Simulation summary

According to optB86b-vdW, an antiparallel bilayer of CdI2-type ZnBr2 on ZrSe2 midway between AbC AcB and AbC BaC stacking (stacking listed bottom to top, anions in uppercase, layers strained to a common in-plane lattice constant) (remark: not checked against measurements) has an electrostatic potential jump from the vacuum below to the vacuum above of 112.1 mV.

At the PBEsol on r²SCAN geometries level, an extra Mo atom in low-density amorphous SiO<sub>2</sub> (electron chemical potential at midgap) (remark: not checked against measurements; the glass is a bond-switching model; a higher charge may be more stable) shows a ground-state charge state of 1 e.

According to r²SCAN+rVV10, the etch step (*Si)(*SiH)2SiH + H2O(g) + H2O(g) → (*SiH)2SiH(OH) + *SiH + H2O(g) (H2O breaking the Si-Si back bond, with a second H2O as the proton's relay) on slab of Si(110) whose top-layer atoms are each capped with one H (simulation box with 1.25 nm² in-plane area) (remark: the saddle covers only a later part of the step) has a Si-O distance at the transition state (a bond that the reaction forms) of 1.76 Å, a O-H distance at the transition state (a bond that the reaction forms) of 1.16 Å, a Si-H distance at the transition state (a bond that the reaction forms) of 2.78 Å, a transition-state O-H bond length, shorter of the two bonds broken of 0.98 Å, an O-H distance at the TS (longer of the two bonds cleaved) of 1.22 Å and a TS bond distance of the Si–Si bond cleaved in the reaction of 3.83 Å.

At the BEEF-vdW on rev-vdW-DF2 geometries level, an ordered monolayer of the amine C6H7N (R-NH2 → RNH2*, R = phenyl) on bare Al(111) substrate (surface density 4.84 molecules per nm², 2 in each cell) (remark: this kind of calculation missed its lab check; such changes were mostly too negative; a thicker slab binds a little more weakly; not every molecule is bonded to the surface) shows an overlayer-induced change in work function ΔW of -1.52 eV.

According to G0W0@ωB97X-D3(BJ)//ωB97X-D3(BJ), gaseous BH2(AsH3) (name: (arsine)dihydridoboron) (remark: not checked against measurements) has a vertical ionization energy from occupied level 1 (counted from the HOMO, degenerate levels as one) of 6.8 eV, a vertical ionization energy from occupied level 2 (counted from the HOMO, degenerate levels as one) of 11.8 eV, a vertical ionization energy from occupied level 3 (counted from the HOMO, degenerate levels as one) of 12.1 eV, a vertical ionization energy from occupied level 4 (counted from the HOMO, degenerate levels as one) of 13.9 eV, a vertical ionization energy from occupied level 5 (counted from the HOMO, degenerate levels as one) of 14.3 eV and a vertical ionization energy from occupied level 6 (counted from the HOMO, degenerate levels as one) of 14.6 eV.

At the HSE level, C on N's site next to Ga on Al's site in wurtzite AlN [P63mc] (charge 0, spin 1/2, about C1 symmetry, nucleus: Al with 3 N at 1.87 to 1.92 Å and 1 C at 1.95 Å, 1.95 Å from the atom with the most spin) shows a quadrupole coupling constant C<sub>Q</sub>(²⁷Al) of 4.04 MHz, a quadrupole asymmetry parameter of 0.12, a Voronoi spin population of the atom of 0.026 electrons, a N<sub>p</sub>↑ − N<sub>p</sub>↓ in the atom's PAW sphere of 0.011 electrons and a d-projected spin magnetization within the atom's PAW sphere of 0.008 electrons.

At the CCSD(T) with a fixed core hole on r²SCAN+rVV10 geometries level, a B atom (bonded to 3 H) of gaseous borane (BH3) (isolated, in vacuum) shows a B 1s core-level shift with respect to B bound to 3 Cl atoms in gaseous BCl<sub>3</sub> of -2.22 eV.

At the ωB97X-D3(BJ) level, the prereaction complex for the ligand exchange Hf(CH<sub>3</sub>O)(CH<sub>3</sub>)<sub>3</sub>(g) + Al(CH<sub>3</sub>)<sub>3</sub>(g) → Hf(CH<sub>3</sub>)<sub>4</sub>(g) + Al(CH<sub>3</sub>O)(CH<sub>3</sub>)<sub>2</sub>(g) (singlet state) shows a Mayer bond index of the additional C–Al bond joining the two reactants of 0.78 and a Σq_Hirshfeld (atoms of reactant 1) of -0.04 e.

According to DD-PBE0 on HSE06 geometries, Nb on Hf's site next to interstitial O in monoclinic HfO2 [P21/c] (charge 0, spin 1/2, about C1 symmetry, nucleus: Hf with 8 O at 2.04 to 2.36 Å, 2.18 Å from the atom with the most spin) (remark: this charge is never the stable one; the isotropic part lacks core polarization) has an isotropic component of the ¹⁷⁷Hf hyperfine tensor of -20.2 MHz and a ¹⁷⁷Hf dipolar HFC A<sub>dip</sub> (A∥ = A<sub>iso</sub> + 2A_dip) of -0.66 MHz.

At the r²SCAN level, an O atom (bonded to 1 Ga and 2 Zn; 2.23 Å from the defect) at interstitial H (charge -1; as a hydroxyl; nearest metals Ga at 2.4 Å, Zn at 2.5 Å, Zn at 3.1 Å, Ga at 3.1 Å and Zn at 3.2 Å) in amorphous Ga-Zn mixed oxide with a molar Ga-to-Zn ratio of 2:1 (remark: such values missed their lab check; a learned potential made the glass; it may ionize in a larger cell; metals trap two of the electrons) shows a ¹⁷O NMR quadrupolar coupling parameter C_Q of 4.20 MHz and a η (EFG) of 0.59.

According to RPBE ΔSCF on r²SCAN+rVV10 geometries, a C atom (in C11H10Co2O5; bonded to O and Co; C-O 1.14 Å, C-Co 1.75 Å) of the adsorbed product of the step CCTBA → CO* + C11H10Co2O5* (CCTBA dissociates at its Co-C bond) on bare Pt(111) (coverage 0.94 per nm²) (remark: its lab check passed, but had no case like this; the program warned about the relaxation's electronic state; the product may have lower forms) has a C 1s core-level binding energy (CLBE, Fermi-level reference, aligned to one measured peak) of 285.59 eV.

At the harmonic transition-state theory on optB88-vdW//rev-vdW-DF2 level, the reaction HfCp2(NH)Cl* → HfCp2(NH)* + Cl* on Hf/N-terminated HfN(100) (remark: the same calculation in rev-vdW-DF2 missed its lab check on barriers) shows a log10(k<sub>f</sub>/s⁻¹) at 200 °C of 11.2, a log10(k<sub>f</sub>/s⁻¹) at 300 °C of 11.4 and a log10(k<sub>f</sub>/s⁻¹) at 400 °C of 11.5.

At the r²SCAN+rVV10 level, the band of the Si-O stretch of OH bonded to Si (mixed with the motion of the slab's own bonds; 5 modes per cell) at the reacting site after the step O-SiMe3* + Al2Me6 → O-Al2Me5* + SiMe4 (earlier: SiMe3(NMe2) binds at O-H and loses NMe2 as HNMe2) on alpha-cristobalite SiO<sub>2</sub> (101) surface carrying 4.9 × 10¹⁴ single silanols/cm² (computational cell 1.6 nm² in area) (remark: the product may have lower forms) shows a mean length of the bonds involved in the stretch of 1.621 Å, a Cartesian harmonic force constant k coupling the two atoms along their bond of 28.0 eV/Å² and a weight of the assigned motion in the band of 71 %.

According to ωB97M-V/SMD//B3LYP-D4, Si–N bond cleavage by aqueous OH⁻ in the silicon nitride cluster model Si(NH<sub>2</sub>)<sub>2</sub>(OH)-NHSiH<sub>3</sub> (associative attack at 1 molar etchant, with 2 more water molecules included explicitly) (remark: this method missed its lab check) has an E<sub>el</sub>(reactant complex) − E<sub>el</sub>(separated reactants) of -67.3 kJ/mol, an electronic energy of the first transition state (Si–O bond formation with hydrogen transfer) with respect to the isolated reactants of -8.1 kJ/mol, an E<sub>el</sub>(adduct intermediate) − E<sub>el</sub>(separated reactants) of -62.2 kJ/mol, an electronic energy of the second transition state (Si–N bond breaking with 2 hydrogen transfers) with respect to the isolated reactants of -15.2 kJ/mol and an electronic energy of the post-reaction complex with respect to the separated reactants of -88.5 kJ/mol.

At the r²SCAN+rVV10//rev-vdW-DF2 level, the reaction Ir(C2H4)2(Cp)* + O* → Ir(cyclo[CCHCHCHCH])(C2H4)2* + OH* on Ir(211) precovered with 7.7 O per nm² (1.82 nm² cell) (remark: the same calculation in rev-vdW-DF2 missed its lab check on clean surfaces' barriers; the barrier may be too high, as the path starts above the reactants' lowest state) shows an activation barrier from reactants adsorbed at infinite separation of 1.12 eV.

At the rev-vdW-DF2 level, the reaction HCHO* → CH2* + O* on Mo(110) precovered with 1.7 C6H6 per nm² (1.75 nm² cell) (remark: this method missed its lab check on clean surfaces' barriers; the clean surface's cell may differ in width) shows a coverage-induced shift of the transition-state energy from its clean-surface value, both relative to the gas phase of 0.03 eV.

According to r²SCAN+rVV10, a single titanium adatom on copper (111) subjected to 1.5% in-plane biaxial compression has a shortest interatomic distance to Cu at the equilibrium adsorption site (lowest in energy) of 2.45 Å, a height above the topmost atom of the clean surface at the most stable adsorption site of 1.93 Å, a Bader charge at the preferred adsorption site of 0.98 e and an adatom spin moment magnitude (Hirshfeld) at the preferred adsorption site of 1.89 μ_B.

At the DD-r²SCAN level, H<sub>i</sub>–F<sub>O</sub> in ordered Hf<sub>0.5</sub>Zr<sub>0.5</sub>O<sub>2</sub> [No. 7] (1Hf+2Zr-coordinated O site (mean 2.11 Å), net spin polarization 1 μB in the +1 charge state and 0 μB in the 0 charge state, +1 state taken in its metastable configuration) (remark: one charge is never the lowest (negative U); the host also self-traps holes; such barriers missed their lab check, and real ones can be far lower) shows a hole capture barrier E<sub>b</sub> (classical, CCD, initial charge state q = 0) of 0.13 eV and a Marcus activation energy for hole capture by the defect in charge state 0 of 0.03 eV.

According to rev-vdW-DF2, the reaction Ir(CH3C(O)CHC(CH2)O)(acac)* → Ir(acac)* + CH3C(O)CHC(CH2)O* on Si-terminated IrSi(011) (axes b < a < c) (acac: acetylacetonate) (remark: the barrier may be far too high, as the path may not begin at the reactant's lowest pose) has a d<sub>TS</sub>(Ir-O), breaking bond of 2.89 Å, a magnitude of the imaginary frequency at the transition state in the rigid-slab approximation of 86 cm-1 and a net Bader charge of the adsorbate at the transition state of -2.59 e.

At the HSE level, Sc<sub>La</sub> in hexagonal La<sub>2</sub>O<sub>3</sub> (charge -1, spin 1/2, about Cs symmetry, nucleus: O with 4 La at 2.32 to 2.43 Å, 2.34 Å from the atom with the most spin, mean of 2 alike) (remark: the cell is far too small for this state) shows a ¹⁷O HFC principal value A<sub>ii</sub> (lowest in magnitude) of 1.77 MHz, an intermediate-magnitude principal value of the ¹⁷O hyperfine tensor of 1.87 MHz, an oxygen-17 hyperfine interaction tensor eigenvalue farthest from zero of -9.32 MHz and a core-polarization contribution to the ¹⁷O isotropic hyperfine coupling constant of 2.56 MHz.

At the r²SCAN level, an In atom (bonded to 4 O; 3.18 Å from the defect) at interstitial H (charge +1; as a hydroxyl; nearest metals In at 2.6 Å, Ga at 2.7 Å, In at 2.7 Å, In at 2.9 Å and In at 3.0 Å) in In-Ga-Zn oxide (amorphous, 3:1:1 metal atomic ratio) (remark: not checked against measurements; a learned potential made the glass; without the cell's charged background, about 0.2 eV higher per unit of positive charge; with the core hole its sign may differ) shows an initial-state indium 1s core-electron binding energy minus its mean value in the film without defects of 0.17 eV and a defect-induced initial-state shift in the In 1s binding energy of the same atom of 0.24 eV.

According to r²SCAN, an excess Ti atom in non-crystalline HfO<sub>2</sub> (defect charge +4, E<sub>F</sub> at mid-gap, mean over cells (lowest-energy site in each)) (remark: not checked against measurements; a learned potential made the glass) has a solution energy with bulk titanium as the reference state of -3.26 eV and a solution energy relative to an isolated Ti atom of -7.91 eV.

According to RPBE on r²SCAN geometries, Nb migration by the vacancy mechanism in RuAl [Pm-3m] (starting from Nb on Ru's site and a vacancy of Ru, whose lowest pair has Nb moved to Al's site, rich limits set by the pure elements or spontaneous vacancies, ignoring other compounds) (remark: the same calculation in r2SCAN missed its lab check; an upper bound; diffusion in real samples may be far faster) has an E<sub>a</sub> for diffusion, equilibrium c<sub>v</sub>, Ru-rich of 3.66 eV and an E<sub>a</sub> for diffusion, equilibrium c<sub>v</sub>, Al-rich of 2.39 eV.

According to CCSD(T)//ωB97X-D3(BJ), the gas-phase reaction e + FeH(CO)<sub>3</sub> → CO⁺ + FeH(CO)<sub>2</sub> + 2e (remark: not checked against measurements; some of this molecule's thresholds have a large triples correction; a ground state's spin is unsure) has a thermodynamic energy threshold E<sub>thr</sub> at 0 K of 15.86 eV.

At the r²SCAN on HSE06 geometries level, Ag on Zr's site in monoclinic ZrO2 [P21/c] (charge -2, spin 1/2, about C1 symmetry, nucleus: Zr with 7 O at 1.99 to 2.28 Å, 3.71 Å from the atom with the most spin) (remark: hardly checked against measurements for such a metal; the isotropic part lacks core polarization; in a test radical the isotropic part was over 25% off the all-electron value) shows a ⁹¹Zr anisotropic hyperfine coupling constant b (A∥ = a + 2b) of -1.39 MHz.

According to r²SCAN+rVV10, the band of the bend of CH bonded to two C and Ru (the 2nd highest in wavenumber of 5 such; 2 modes per cell) at the reacting site after the step RuCp2 → C10H9Ru* + H* (RuCp2 dissociates at a C-H bond of a ring) on (2×2)-O/Ru(0001), 0.25 ML in hcp hollow sites (computational cell 1.0 nm² in area) (remark: such values missed their lab check in r2SCAN+rVV10; the product may have lower forms) has an intensity-weighted mean harmonic frequency of 1266 cm-1 and a harmonic vibrational frequency upon H-to-D isotopic substitution of 1078 cm-1.

At the DLPNO-CCSD(T)/CBS//B3LYP-D4 plus ωB97M-V/SMD solvation level, the aqueous cleavage of the Si-B bond of SiH2(OH)-BH3⁻ (a cluster model of boron-doped silicon) by HF2⁻ with NH4⁺ (with 3 extra waters treated explicitly, 1 mol L⁻¹ preassembled etchant, direct pathway involving no adduct) (remark: this method missed its lab check; the change with temperature is unreliable) shows a log10 of the per-bond transition state theory rate in s⁻¹ at 80 °C with 1 M preformed etchant complex of -2.9.

At the HISS level, Ge<sub>Si</sub> in N2 O1 Si2 [No. 36] (spin state with total moment 1 μB for defect charge -1 and 0 μB for defect charge -2) (remark: one charge is never the lowest (negative U); it has rearranged away from the named sites; the same atoms are lower as another defect) shows a ΔQ (-1/-2) of 10.34 amu^½ Å and a largest atom displacement on changing charge state, -1/-2 of 1.13 Å.

At the HSE06 on r²SCAN geometries level, an In atom (with a share of the trapped electrons; neighbours O at 2.05, 2.19, 2.28 and 2.47 Å; nearest metal In at 2.89 Å; 5.79 Å from the defect) at interstitial H (charge -1; as a hydroxyl; nearest metals In at 2.6 Å, In at 2.7 Å, In at 2.8 Å, Zn at 3.2 Å and In at 3.2 Å) in amorphous In-Ga-Zn oxide (In:Ga:Zn = 4:1:1) (remark: such values missed their lab check, which had only other elements; a learned potential made the glass; it may ionize in a larger cell; metals trap two of the electrons, and in HSE06 such forms are almost never as stable as charge +1; the sign means little, as η is near 1) shows a nuclear quadrupole interaction constant C_Q(¹¹⁵In) of -326 MHz and a η (EFG) of 0.91.

At the harmonic transition-state theory on RPBE//rev-vdW-DF2 level, the reaction Rh(acac)(CO)2* → Rh(CH3C(O)CHC(CH2)O)(CO)2* + H* on Rh(211) precovered with 1.7 acac per nm² (1.78 nm² cell, acac: acetylacetonate) (remark: may be too fast, as any rise to the separated fragments isn't counted) shows a log10(k<sub>f</sub>/s⁻¹) at 200 °C of -10.6, a log10(k<sub>f</sub>/s⁻¹) at 300 °C of -6.7 and a log10(k<sub>f</sub>/s⁻¹) at 400 °C of -3.9.

At the PBE0-D3(BJ)/SMD//B3LYP-D4 level, hydrolysis of the Si–O bond in SiF<sub>3</sub>-OGa(OH)<sub>2</sub>(H<sub>2</sub>O) (gallium silicate cluster model) by water in aqueous solution (associative pathway in pure water, 3 extra explicit H2O) (remark: this method missed its lab check; the change with temperature is unreliable; the metal has fewer neighbors than in many solids, so may react far more easily than its film; the metal may hold too few waters; forms with a further bridge, which can be much lower, were left out) shows a base-10 logarithm of the per-bond Eyring rate (s⁻¹) in neat water at 80 °C of 6.5 and a base-10 logarithm of the per-bond Eyring rate (s⁻¹) in neat water at 160 °C of 7.6.

At the DFT-LDA level, layered hexagonal phase of GaN containing beryllium at 16.7% and silicon at 16.7% of the cation sites, constrained to stay flat (unstressed, disorder represented by a single Ga<sub>32</sub>Be<sub>8</sub>Si<sub>8</sub>N<sub>48</sub> quasirandom cell) (remark: not checked against measurements) shows a unit-cell parameter a of 3.171 Å and a cell length c of 4.618 Å.